First-principles data

Compound & Symmetry & Case & Theory & Remark & Result \\
\hline
Ir2VAl & Fm-3m & at the lattice parameters of Mn2VAl & MVS & - & computed Eg 0.00 eV \\
SnZrSSe3 & P2_1/m & - & PET-OMAD-S+D3(BJ) (machine-learned potential) & without LO-TO splitting & top zone-centre optical mode 304 cm^-1 \\
CoPtNi2Si5 & Imm2 & - & r2SCAN & - & distance from platinum to the furthest atom in its first coordination sphere 2.803 angstrom \\
Sr2BaBN3 & P4/mmm & - & sX-LDA & - & computed Eg 0.32 eV \\
Sc6PAs5 & C2/m & - & HSE06 & doubtful: it includes the strain energy of another functional's geometry & ΔEf -1.62 eV per atom \\
LaAgGa2Al & I-4m2 & - & LAK & - & computed Eg 0.00 eV \\
ScPt5In2 & I4/mmm & - & r2SCAN & - & atomic volume 16.7 Å3/atom \\
Y2Cr2C3 & C2/m & +2% (001) biaxial strain & PBEsol & - & mean density of states in a window of roughly ±0.2 eV centred on EF 0.673 states/eV per atom; strain energy 8.781 meV atom⁻¹; avg. in-plane stress (+ = tension) 5.191 GPa \\